Task: estimate the r2SCAN result for K2NaAuF6 (Fm-3m).
Answer: density 4.344 g/cm^3, mean NN distance 2.299 Å, lattice parameter a 8.574 Å and ⟨dNN⟩ (Au site, 6-fold coordination) 2.107 Å

Q: What does r2SCAN give for ScIrCo4 (F-43m)?
A: The density is 10.28 g/cm^3, the mean NN distance is 2.504 Å, the lattice parameter a is 6.735 Å and the ⟨dNN⟩ (Sc site, 16-fold coordination) is 2.822 Å.

Task: estimate the PBEsol result for Sr2Au4ZnGaIn2 (C222).
Answer: density 9.734 g/cm^3, mean NN distance 2.840 Å, lattice parameter a 6.121 Å, b lattice parameter 12.03 Å, lattice constant c 6.154 Å and ⟨dNN⟩ (Sr site, 16-fold coordination) 3.533 Å

Q: What does r2SCAN give for Pt4AgTi4Cu (Pmm2)?
A: The density is 12.45 g/cm^3, the mean NN distance is 2.729 Å, the lattice parameter a is 2.783 Å, the b lattice parameter is 3.780 Å, the lattice constant c is 14.49 Å and the mean Cu–neighbor distance (12 nearest neighbors) is 2.725 Å.